DFT results

GGA-PBEsol run on Cs2LiAgBr2Cl2 in Pmm2 finished: median optical transition energy = 8.466 eV